DFT results

1. TaMo₄S₆Se₄ (#8), I-on-Se substitution (I_{Se}) (site 2 of 4), 1 in 8: PET-OMat-S (machine-learned potential) (remark: doubtful: it includes the strain energy of another functional's geometry) energy of substitution 0.99 eV
2. chalcopyrite cadmium tin arsenide, Bi-on-Sn substitution (Bi_{Sn}), 1 in 8: DFT (r2SCAN) energy of substitution 1.15 eV
3. L11 PtCu (#166), Mo-on-Cu substitution (Mo_{Cu}), 1 in 16: DFT (r2SCAN) energy of substitution 0.85 eV
4. Ti₅C₄N (#166), B-on-C substitution (B_{C}) (site 2 of 2), 1 in 16: hybrid DFT (HSE06) energy of substitution 1.17 eV
5. WB (tungsten monoboride) (#15), Ir-on-W substitution (Ir_{W}), 1 in 14: SevenNet-l3i5 (machine-learned potential) energy of substitution 0.92 eV
6. Sc₂AsSb (#194), Sn-on-Sb substitution (Sn_{Sb}), 1 in 8: hybrid DFT (HSE06) (remark: doubtful: it includes the strain energy of another functional's geometry) energy of substitution 1.44 eV
7. CaZr₂TeO₈ (#65), Y-on-Ca substitution (Y_{Ca}), 1 in 4: hybrid DFT (HSE06) (remark: doubtful: it includes the strain energy of another functional's geometry) energy of substitution -0.83 eV
8. AlBiS₂ (#12), Sn-on-Al substitution (Sn_{Al}), 1 in 8: r2SCAN+SOC (remark: doubtful) energy of substitution 2.12 eV